Q: What does r²SCAN give for Ba substituting for La in La2Sn2O7 [Fd-3m] (1 in 8)?
A: The lattice constant a is 10.77 Å, the mean distance from the doped site to its 8 nearest neighbours is 2.698 Å and the change in volume per atom is 1.202 %.

Task: estimate the r2SCAN+rVV10 result for substitutional Mn on the vanadium site (Mn_V) in CsCl-type VRu (1 in 16) (remark: doubtful: the cells may be in different spin or electronic states, so their differences needn't come from the stated change).
Answer: substitution energy -1.20 eV

Task: estimate the rVV10 result for a free-standing 2D crystal of monoclinic zinc molybdate (ZnMoO₄) [C2/c] (1 layer).
Answer: electron affinity 4.81 eV

Q: What does r²SCAN give for substitutional Cd on the Au site (CdAu) (5-fold site) in orthorhombic Sr₂Au₃Ga₄Bi [C222] (1 in 9)?
A: The density of states within about 0.4 eV of the Fermi level is 0.349 states/eV per atom.

Task: estimate the SCAN+rVV10 result for monoclinic Co₃Cu₃Ni₂ [P2/m].
Answer: net magnetic moment 0.84 μB/atom

Q: What does rVV10 give for a neutral missing Se atom (VSe) (site 5 of 5) in triclinic Mo₄SSe₅Te₂ [P1] (24-atom cell, from the pure elements) (remark: doubtful: it relaxed to a cell whose proportions differ from the given one's by over 8%)?
A: The formation energy is 2.94 eV.

Q: What does r²SCAN give for a thin (100)-oriented layer of Ba₂MgF₆ (about 8 Å thick (on the ordered crystal's own axes), with Br for the outermost F)?
A: The ionization energy is 6.85 eV.

Q: What does r²SCAN give for substitutional La on the Ba site (LaBa) in cubic Ba₂OsInO₆ [Fm3̄m] (1 in 8) (remark: not the ground state)?
A: The net spin moment of the cell is 11 μB and the largest spin moment on one atom is 1.514 μB.